First-principles data

the gas-phase reaction InMe2(dmp) + H2O → InMe2(OH) + NMe2Pr, dmp: 3-dimethylaminopropyl / transition-state theory on ωB97M(2)//PBE0-D3(BJ) (remark: not checked against measurements; the barrier from the reactants' complex may be much higher) / log10 of the pseudo-first-order rate coefficient (s⁻¹) at 200 °C under 100 Pa of the co-reactant: -6.6 / log10 of the pseudo-first-order rate coefficient (s⁻¹) at 300 °C under 100 Pa of the co-reactant: -5.1 / log10 of the pseudo-first-order rate coefficient (s⁻¹) at 400 °C under 100 Pa of the co-reactant: -3.9